Simulation summary

Compound & Symmetry & Functional & Result \\
\hline
AgCNH$_{2}$S$_{2}$ & #122 & DFT-r2SCAN & bulk modulus K 34 GPa \\
In$_{2}$Ni$_{8}$As & #123 & DFT-r2SCAN & average interband ε₂ between 800 and 2500 nm 61 \\
Zn$_{6}$Au$_{6}$Ca & #71 & DFT-r2SCAN & unscreened free-carrier plasma energy ħω_p 5.89 eV; minimum principal-axis bare plasma energy ħω_p,min 5.50 eV; energy of the lowest plasmon mode 11.03 eV; −ε′/ε″ (633 nm) 1.1; total solar absorptance of an opaque surface 22 %; visible light transmittance of a 10 nm film 24 % \\
AuGeP & R3m & DFT-r2SCAN & number of 3p electrons per phosphorus atom in filled states 3.6; occupied P 3p band centre relative to the VBM -3.44 eV \\